DFT results

| Crystal | Symmetry | Functional | Result |
|---|---|---|---|
| lithium hexahydroxyplatinate | P-3, No. 147 | r2SCAN+rVV10 | nearest neighbours (O–H) 0.98 Å; nearest neighbours (Pt–O) 2.02 Å; nearest neighbours (Li–O) 2.04 Å |
| YPt2In | P21/m | DFT-r2SCAN | nearest neighbours (Pt–In) 2.76 Å; nearest neighbours (Y–Pt) 2.97 Å |
| Ca3Bi2F | Pnma, No. 62 | r2SCAN+rVV10 | nearest neighbours (Ca–F) 2.34 Å; nearest neighbours (Ca–Bi) 3.14 Å |
| Au5Al | Cmmm | DFT-r2SCAN | nearest neighbours (Au–Al) 2.78 Å; nearest neighbours (Au–Au) 2.84 Å |
| CrPdAu2 | Fm-3m, No. 225 | DFT-r2SCAN | nearest neighbours (Cr–Au) 2.78 Å; nearest neighbours (Pd–Au) 2.78 Å |
| RbPaF6 | Cmme, No. 67 | r2SCAN+rVV10 | nearest neighbours (Pa–F) 2.11 Å; nearest neighbours (Rb–F) 2.87 Å |
| TiSbTe4 | C2/m | r2SCAN+rVV10 | nearest neighbours (Ti–Te) 2.78 Å; nearest neighbours (Sb–Te) 2.98 Å |
| Cs2NpIr3O12 | R-3m, No. 166 | DFT-r2SCAN | nearest neighbours (Ir–O) 1.91 Å; nearest neighbours (Np–O) 2.06 Å; nearest neighbours (Cs–O) 3.17 Å |
| RhIrBi6 | C2/m, No. 12 | r2SCAN+rVV10 | nearest neighbours (Rh–Bi) 2.70 Å; nearest neighbours (Ir–Bi) 2.71 Å |
| Mn2VAl | P4/mmm | DFT-r2SCAN | nearest neighbours (Mn–V) 2.60 Å; nearest neighbours (Mn–Al) 2.66 Å |
| Ca2CeNbO6 | Pc | r2SCAN+U | nearest neighbours (Nb–O) 1.97 Å; nearest neighbours (Ca–O) 2.27 Å; nearest neighbours (Ce–O) 2.31 Å |
| CsLiNpO3 | Cmcm, No. 63 | DFT-r2SCAN | nearest neighbours (Li–O) 1.91 Å; nearest neighbours (Np–O) 2.26 Å; nearest neighbours (Cs–O) 3.23 Å |
| RbFeSeS | C2/m | r2SCAN+rVV10 | nearest neighbours (Fe–S) 2.23 Å; nearest neighbours (Fe–Se) 2.35 Å; nearest neighbours (Rb–S) 3.34 Å |
| Sr2Mg2Ga | C2/c, No. 15 | DFT-r2SCAN | nearest neighbours (Mg–Ga) 2.88 Å; nearest neighbours (Sr–Ga) 3.40 Å |
| Cs5GeAs3 | Pnma, No. 62 | r2SCAN+rVV10 | nearest neighbours (Ge–As) 2.36 Å; nearest neighbours (Cs–As) 3.54 Å; nearest neighbours (Cs–Cs) 3.73 Å |
| TiTaNb2Mo | P21/m, No. 11 | DFT-r2SCAN | nearest neighbours (Ti–Mo) 2.69 Å; nearest neighbours (Nb–Mo) 2.72 Å; nearest neighbours (Ta–Mo) 2.75 Å |
| Y6In2CO | Fm-3m, No. 225 | DFT-r2SCAN | nearest neighbours (Y–C) 2.41 Å; nearest neighbours (Y–O) 2.43 Å; nearest neighbours (Y–In) 3.42 Å |
| CeSb | P4/mmm | r2SCAN+rVV10 | nearest neighbours (Ce–Sb) 3.36 Å |
| Na3LiBe2F8 | P21/c | DFT-r2SCAN | nearest neighbours (Be–F) 1.53 Å; nearest neighbours (Li–F) 1.85 Å; nearest neighbours (Na–F) 2.24 Å |
| Nb2WSe2S4 | Cm, No. 8 | r2SCAN+rVV10 | nearest neighbours (W–S) 2.41 Å; nearest neighbours (Nb–S) 2.46 Å; nearest neighbours (W–Se) 2.55 Å |
| Fr3TeSe | P-6 | r2SCAN+rVV10 | nearest neighbours (Se–Se) 2.41 Å; nearest neighbours (Fr–Se) 3.63 Å; nearest neighbours (Fr–Te) 3.86 Å |
| NiPt2Zn | I4/mmm, No. 139 | DFT-r2SCAN | nearest neighbours (Ni–Pt) 2.64 Å; nearest neighbours (Pt–Zn) 2.64 Å |
| KHfF5 | Immm, No. 71 | DFT-r2SCAN | nearest neighbours (Hf–F) 1.96 Å; nearest neighbours (K–F) 2.58 Å |
| Lu2GeO5 | Pnma, No. 62 | DFT-r2SCAN | nearest neighbours (Ge–O) 1.74 Å; nearest neighbours (Lu–O) 2.24 Å |